SrGdFe4C4 [P4/mmm] was studied in r2SCAN, where its average Bader volume of Sr equals 17.6 Å³, its average Bader volume of Gd equals 16.2 Å³, its average Bader volume of Fe equals 9.5 Å³ and its average Bader volume of C equals 12.3 Å³.
Within r2SCAN, BaVO2(PO4) [P21/c] is found to have a first-order pressure coefficient of the electronic gap of 13.8 meV/GPa, a calculated volume deformation potential of the band gap aV of -0.94 eV, a calculated logarithmic volume derivative of the minimum direct bandgap of -1.14 eV and a bulk modulus of elasticity of 68.5 GPa.
Sn3SbTe4 [I4/mmm] was studied in r2SCAN+rVV10, where its D(EF) with spin-orbit interaction equals 0.34 per eV per atom.
CaMoRuP2 [I-4m2] was studied in r2SCAN, where its Ca 3d partial density of states at the Fermi level per eV per Ca atom equals 0.23, its Mo 4d partial density of states at the Fermi level per eV per Mo atom equals 1.06, its Ru 4d partial density of states at the Fermi level per eV per Ru atom equals 0.77 and its P 3p partial density of states at the Fermi level per eV per P atom equals 0.12.